DFT results

Task: estimate the DFT (PBEsol) result for the (110) surface of TaMn4Al3 (space group P4/mmm) (4.2 Å thick film).
Answer: surface energy 2.11 J/m2

Task: estimate the MACE-MPA-0 (machine-learned potential) result for the (101) surface of Sc5Si3 (space group I4/mcm) (4.8 Å thick film).
Answer: surface energy 1.16 J/m2

Q: What does PET-OMat-S (machine-learned potential) give for the (100) surface of UMn4P2 (space group P4_2/mnm) (10.4 Å thick film)?
A: The surface energy is 2.29 J/m2.

Q: What does DFT (PBEsol) give for the (11-20) surface of V2O3 (space group R-3) (4.8 Å thick film)?
A: The surface energy is 1.22 J/m2.

Task: estimate the r2SCAN meta-GGA result for the (10-10) surface of CaIr2RhAl4 (space group R-3m) (3.6 Å thick film).
Answer: surface energy 1.84 J/m2

Task: estimate the r2SCAN+SOC result for the (11-20) surface of Mo2CSi (space group P-6m2) (8.9 Å film).
Answer: surface energy 2.49 J/m2

Q: What does DFT (PBEsol) give for the (110) surface of Rh4PtGa5 (space group P4/mmm) (8.3 Å thick film)?
A: The surface energy is 1.49 J/m2.

Q: What does WC give for the (110) surface of Ni (space group Fm-3m) (7.3 Å thick film) (remark: doubtful: it includes the strain energy of another functional's geometry)?
A: The surface energy is 2.67 J/m2.
Experiment gives Ni (Fm-3m) a mean surface energy of 1.82 J/m².

Task: estimate the r2SCAN meta-GGA result for the (001) surface of rock salt NaCl (14.0 Å thick film).
Answer: surface energy 0.20 J/m2
Experimentally, the (001) surface of NaCl (Fm-3m) has a surface energy of 0.3 J/m² ((001) face, extrapolated to 0 K, cleavage or contact angle).

Task: estimate the SG4 result for the (110) surface of Zr5Zn (space group P4/mmm) (8.9 Å thick film) (remark: doubtful: it includes the strain energy of another functional's geometry).
Answer: surface energy 1.70 J/m2

Task: estimate the HISS result for the (010) surface of Cs2LiSb (space group Cmcm) (17.5 Å film) (remark: doubtful: it includes the strain energy of another functional's geometry).
Answer: surface energy 0.38 J/m2

Q: What does DFT (PBEsol) give for the (110) surface of MoPt2 (space group Immm) (11.3 Å film)?
A: The surface energy is 2.36 J/m2.